{"compound": "BaIrSi2", "space_group": "R-3m", "method": "r²SCAN", "absorption of a small sphere in water (400 to 700 nm) [μm²/μm³]": 24, "absorption of a small sphere in water (700 to 1350 nm) [μm²/μm³]": 9.3}
{"compound": "full-Heusler Co2ZrGa", "space_group": "Fm-3m", "method": "r²SCAN", "absorption of a small sphere in water (400 to 700 nm) [μm²/μm³]": 9.6, "absorption of a small sphere in water (700 to 1350 nm) [μm²/μm³]": 5.0}
{"compound": "GaCr2O6", "space_group": "P42/mnm", "method": "r2SCAN+U", "absorption of a small sphere in water (400 to 700 nm) [μm²/μm³]": 10, "absorption of a small sphere in water (700 to 1350 nm) [μm²/μm³]": 16}
{"compound": "Laves phase CsBi2", "space_group": "Fd-3m", "method": "r2SCAN+rVV10", "absorption of a small sphere in water (400 to 700 nm) [μm²/μm³]": 62, "absorption of a small sphere in water (700 to 1350 nm) [μm²/μm³]": 1.6}
{"compound": "La2Mg4CuAu", "space_group": "Amm2", "method": "r²SCAN", "absorption of a small sphere in water (400 to 700 nm) [μm²/μm³]": 21, "absorption of a small sphere in water (700 to 1350 nm) [μm²/μm³]": 4.5}
{"compound": "Ba2Ga3Si", "space_group": "P-6m2", "method": "r²SCAN", "absorption of a small sphere in water (400 to 700 nm) [μm²/μm³]": 14, "absorption of a small sphere in water (700 to 1350 nm) [μm²/μm³]": 8.1}
{"compound": "Hf2Rh5Al", "space_group": "Pbam", "method": "r²SCAN", "absorption of a small sphere in water (400 to 700 nm) [μm²/μm³]": 9.3, "absorption of a small sphere in water (700 to 1350 nm) [μm²/μm³]": 5.1}
{"compound": "Ti6Ir2N", "space_group": "C2/m", "method": "r²SCAN", "absorption of a small sphere in water (400 to 700 nm) [μm²/μm³]": 12, "absorption of a small sphere in water (700 to 1350 nm) [μm²/μm³]": 5.0}
{"compound": "palladium ditelluride (PdTe2)", "space_group": "Pnnm", "method": "r2SCAN+rVV10", "absorption of a small sphere in water (400 to 700 nm) [μm²/μm³]": 23, "absorption of a small sphere in water (700 to 1350 nm) [μm²/μm³]": 6.3}
{"compound": "BaMg3Zn", "space_group": "P63/mmc", "method": "r²SCAN", "absorption of a small sphere in water (400 to 700 nm) [μm²/μm³]": 19, "absorption of a small sphere in water (700 to 1350 nm) [μm²/μm³]": 6.0}
{"compound": "RhTi6S12", "space_group": "C2/m", "method": "r²SCAN", "absorption of a small sphere in water (400 to 700 nm) [μm²/μm³]": 16, "absorption of a small sphere in water (700 to 1350 nm) [μm²/μm³]": 6.5}
{"compound": "Sc5Sn", "space_group": "Cmmm", "method": "r²SCAN", "absorption of a small sphere in water (400 to 700 nm) [μm²/μm³]": 21, "absorption of a small sphere in water (700 to 1350 nm) [μm²/μm³]": 6.9}
{"compound": "Nb12Rh3Ir", "space_group": "Pmmm", "method": "r²SCAN", "absorption of a small sphere in water (400 to 700 nm) [μm²/μm³]": 9.2, "absorption of a small sphere in water (700 to 1350 nm) [μm²/μm³]": 2.7}
{"compound": "Zn6Al", "space_group": "P4/nbm", "method": "r²SCAN", "absorption of a small sphere in water (400 to 700 nm) [μm²/μm³]": 3.2, "absorption of a small sphere in water (700 to 1350 nm) [μm²/μm³]": 1.1}
{"compound": "ordered Hf0.8Zr0.2Zn", "space_group": "P4/mmm", "method": "r²SCAN", "absorption of a small sphere in water (400 to 700 nm) [μm²/μm³]": 13, "absorption of a small sphere in water (700 to 1350 nm) [μm²/μm³]": 4.0}
{"compound": "La3Ir2PdSn3", "space_group": "P-62m", "method": "r²SCAN", "absorption of a small sphere in water (400 to 700 nm) [μm²/μm³]": 12, "absorption of a small sphere in water (700 to 1350 nm) [μm²/μm³]": 4.5}
{"compound": "Mo2Ni6Cu", "space_group": "P42/mnm", "method": "r²SCAN", "absorption of a small sphere in water (400 to 700 nm) [μm²/μm³]": 6.9, "absorption of a small sphere in water (700 to 1350 nm) [μm²/μm³]": 2.6}
{"compound": "Ti4TaGe3", "space_group": "I4/mcm", "method": "r²SCAN", "absorption of a small sphere in water (400 to 700 nm) [μm²/μm³]": 12, "absorption of a small sphere in water (700 to 1350 nm) [μm²/μm³]": 5.8}
{"compound": "BaOs4Sb12 skutterudite", "method": "r²SCAN", "absorption of a small sphere in water (400 to 700 nm) [μm²/μm³]": 5.7, "absorption of a small sphere in water (700 to 1350 nm) [μm²/μm³]": 2.4}
{"compound": "Sc3IrO", "space_group": "Cmcm", "method": "r²SCAN", "absorption of a small sphere in water (400 to 700 nm) [μm²/μm³]": 19, "absorption of a small sphere in water (700 to 1350 nm) [μm²/μm³]": 6.3}
{"compound": "TiNb2Sb", "space_group": "Ama2", "method": "r²SCAN", "absorption of a small sphere in water (400 to 700 nm) [μm²/μm³]": 12, "absorption of a small sphere in water (700 to 1350 nm) [μm²/μm³]": 4.1}
{"compound": "ScAgAl", "space_group": "P63/mmc", "method": "r²SCAN", "absorption of a small sphere in water (400 to 700 nm) [μm²/μm³]": 24, "absorption of a small sphere in water (700 to 1350 nm) [μm²/μm³]": 5.5}
{"compound": "SmPd2Ga2", "space_group": "I4/mmm", "method": "r²SCAN", "absorption of a small sphere in water (400 to 700 nm) [μm²/μm³]": 32, "absorption of a small sphere in water (700 to 1350 nm) [μm²/μm³]": 4.1}
{"compound": "LaCu5Au7", "space_group": "Imm2", "method": "r²SCAN", "absorption of a small sphere in water (400 to 700 nm) [μm²/μm³]": 21, "absorption of a small sphere in water (700 to 1350 nm) [μm²/μm³]": 3.3}
{"compound": "Sc3PtZn3Si2", "space_group": "P-62m", "method": "r²SCAN", "absorption of a small sphere in water (400 to 700 nm) [μm²/μm³]": 13, "absorption of a small sphere in water (700 to 1350 nm) [μm²/μm³]": 5.6}
{"compound": "SrPdZn2Ga", "space_group": "Imm2", "method": "r²SCAN", "absorption of a small sphere in water (400 to 700 nm) [μm²/μm³]": 29, "absorption of a small sphere in water (700 to 1350 nm) [μm²/μm³]": 4.5}
{"compound": "Ca4PuH10", "space_group": "R-3m", "method": "r²SCAN", "absorption of a small sphere in water (400 to 700 nm) [μm²/μm³]": 6.2, "absorption of a small sphere in water (700 to 1350 nm) [μm²/μm³]": 5.8}
{"compound": "Tm2Zn17", "space_group": "R-3m", "method": "r²SCAN", "absorption of a small sphere in water (400 to 700 nm) [μm²/μm³]": 8.7, "absorption of a small sphere in water (700 to 1350 nm) [μm²/μm³]": 4.2}
{"compound": "Ca2Pd2Si", "space_group": "Fdd2", "method": "r²SCAN", "absorption of a small sphere in water (400 to 700 nm) [μm²/μm³]": 26, "absorption of a small sphere in water (700 to 1350 nm) [μm²/μm³]": 5.3}
{"compound": "Ti3Mo", "space_group": "Fm-3m", "method": "r²SCAN", "absorption of a small sphere in water (400 to 700 nm) [μm²/μm³]": 14, "absorption of a small sphere in water (700 to 1350 nm) [μm²/μm³]": 5.3}
{"compound": "CrFe2Co", "space_group": "P4/mmm", "method": "r²SCAN", "absorption of a small sphere in water (400 to 700 nm) [μm²/μm³]": 9.0, "absorption of a small sphere in water (700 to 1350 nm) [μm²/μm³]": 2.5}
{"compound": "ordered Zr2Sn0.5Ge0.5", "space_group": "P4/mcc", "method": "r²SCAN", "absorption of a small sphere in water (400 to 700 nm) [μm²/μm³]": 15, "absorption of a small sphere in water (700 to 1350 nm) [μm²/μm³]": 5.2}